At the DFT (r2SCAN) level, LuSn3 in Cmcm shows a formation energy of -0.36 eV per atom. When LuSn3 (Pm-3m) is measured, the formation enthalpy is -156.5 kJ/mol (e.m.f.).
At the DFT (r2SCAN) level, YMn2Si2 in I4/mmm shows a formation energy of -0.63 eV per atom.
At the DFT (r2SCAN) level, Mg4RhPtAgCd in P4/mmm shows a formation energy of -0.44 eV per atom.
At the r2SCAN+rVV10 level, Rb2SnTe4 in Pnma shows a formation energy of -0.72 eV per atom.
According to r2SCAN+rVV10, Li2CaSi4S4 in P-3m1 has a formation energy of -1.02 eV per atom.
According to DFT (r2SCAN), Li6Cr3Be2Si6F6 in I4/mmm has a formation energy of -1.60 eV per atom.
At the r2SCAN+rVV10 level, Rb2Li2Mg3H4F6 in I4/mmm shows a formation energy of -2.25 eV per atom.
According to r2SCAN+U+rVV10, WSCl2 in Cmcm has a formation energy of -0.64 eV per atom.
According to r2SCANh, Au2S in Pn-3m has a formation energy of -0.14 eV per atom.
According to DFT (r2SCAN), orthorhombic gadolinium scandate has a formation energy of -3.81 eV per atom.
According to DFT (r2SCAN), Hf2Re4Si5 in Ibam has a formation energy of -0.50 eV per atom.
At the hybrid DFT (HSE06) level, Li6C3Cl2 in P21/c shows a formation energy of -0.69 eV per atom.
At the r2SCAN+rVV10 level, Mg11SnAs8 in P-3m1 shows a formation energy of -0.67 eV per atom.
At the DFT (PBEsol) level, Pd2Cu2H3 in Cmmm shows a formation energy of -0.08 eV per atom.
According to r2SCAN+rVV10, InAlTe2 in I4/mcm has a formation energy of -0.45 eV per atom.
According to hybrid DFT (HSE06), BeAlPTe in R3m has a formation energy of -0.60 eV per atom.
At the DFT (r2SCAN) level, GeSi8As7 in P2/m shows a formation energy of -0.09 eV per atom.
At the DFT (r2SCAN) level, Nb6NiSn in Pm-3 shows a formation energy of -0.07 eV per atom.
At the DFT (r2SCAN) level, TmGa2Te3 in Immm shows a formation energy of -0.72 eV per atom.
At the DFT (r2SCAN) level, AgScO2 in P2/c shows a formation energy of -2.40 eV per atom.
At the DFT (r2SCAN) level, BiTa3S6 in P63/mcm shows a formation energy of -1.08 eV per atom.
At the DFT (r2SCAN) level, CrNiAl2 in P4/mmm shows a formation energy of -0.42 eV per atom.
According to r2SCAN+rVV10, Ba4Pt2Si in I-42d has a formation energy of -0.63 eV per atom.
According to hybrid DFT (HSE06), MgNb2O4 in Pnnm has a formation energy of -2.62 eV per atom.